Simulation summary

- GaAl$_7$P$_4$As$_4$ [P1, No. 1], neutral O in an interstitial position, supercell size: 32 atoms: vdW-DF3-opt2 computed largest gap near E$_F$ 1.308 eV, computed HOMO-LUMO gap 1.308 eV
- SrSnS2 [Pmc21], P substituting for S (next to 4 Sn and 2 Sr), 1 in 16: HSE06 computed largest gap near E$_F$ 0.247 eV, computed HOMO-LUMO gap 0.000 eV
- CuSn$_2$GaO$_4$ [C2/m, No. 12], N incorporated on the O sublattice (next to 1 Ga and 3 Sn), on 1 of 16 sublattice sites: r2SCAN+rVV10 computed largest gap near E$_F$ 0.833 eV, computed HOMO-LUMO gap 0.000 eV
- ordered In$_{0.625}$Al$_{0.375}$As [Pm, No. 6]: HISS computed largest gap near E$_F$ 1.486 eV, computed HOMO-LUMO gap 1.486 eV
- chalcopyrite magnesium germanium phosphide, Ag incorporated on the Ge sublattice, 25% Ag substitution: LDA (VWN) computed largest gap near E$_F$ 0.572 eV, computed HOMO-LUMO gap 0.000 eV; vs expt.: undoped MgGeP2 (sphalerite, F-43m): band gap 2.0 eV
- Mg$_2$CdHg$_4$Te$_7$ [Cm, No. 8], As incorporated on the Te sublattice (site 5 of 7), on 1 of 21 sublattice sites: HSE06 computed largest gap near E$_F$ 0.552 eV, computed HOMO-LUMO gap 0.000 eV
- Ti$_3$Ni$_4$As$_4$ [I-42m, No. 121], neutral Ti vacancy defect (site 2 of 2), supercell size: 33 atoms: r2SCAN computed largest gap near E$_F$ 0.319 eV, computed HOMO-LUMO gap 0.000 eV
- GaAlBP$_3$ [P3m1, No. 156]: HSE06 computed largest gap near E$_F$ 1.687 eV, computed HOMO-LUMO gap 1.687 eV